Computed values

Br6 Cu1 Pd1 in C2/m, No. 12, 2D slab, 2-layer stack / HSE06+D3(BJ) / magnetic moment per atom: 0.1 μB/atom
Fe1 Sb1 Te1 in P2_1/c, No. 14, (001)-oriented surface, film thickness 17.6 Å / PET-OMat-S (machine-learned potential) / E_surf: 0.7 J m⁻²
Ba1 In1 Pt4 in F-43m, No. 216, He_i^{0}, simulation box of 24 atoms / DFT-r2SCAN (remark: doubtful) / average DOS within approximately ±0.4 eV of the Fermi level: 0.359 states/eV per atom
L12 TiPd3 in Pm-3m, Na substituting for Ti, 1 in 8 / DFT-r2SCAN (remark: doubtful) / average DOS within approximately ±0.4 eV of the Fermi level: 0.344 states/eV per atom
CaMgP2Se6 in R3, sheet, 3 layers / rVV10 / hole conductivity effective mass (directional harmonic mean): 0.802 m_e
Cu1 Pt5 in P4/mmm, No. 123 / vdW-DF3-opt2 (remark: doubtful: it includes the strain energy of another functional's geometry) / heat of formation: 0.0 eV per atom
Fe5 Ir1 in Cmmm, No. 65 / DFT-PBEsol / length of lattice vector a: 4.041 Å / b: 8.642 Å / c: 4.040 Å / volumetric mass density: 11.10 g/cm3 / average nearest-neighbour interatomic distance: 2.461 Å / minimum atomic pair distance r_min: 2.442 Å
La1 P1 S1 Zn1 in R-3m, No. 166, (11-20)-oriented surface, film thickness 4.3 Å / DFT-r2SCAN / conduction band minimum below the vacuum level: 2.8 eV
Cd5B3O9Cl in Cm, neutral O vacancy (site 2 of 5), 36-atom cell, from the pure elements / DFT-PBEsol / formation energy: 4.5 eV
CdSnS2 in P4/mmm / HSE06+D3(BJ) / average DOS within approximately ±0.4 eV of the Fermi level: 0.112 states/eV per atom
Hf1 N4 Ta1 Zr2 in P3m1, No. 156 / optB88-vdW / average DOS within approximately ±0.4 eV of the Fermi level: 0.337 states/eV per atom
WSeTe in C2/m, sheet, 1 layer / HSE06+D3(BJ) / vacuum work function: 4.7 eV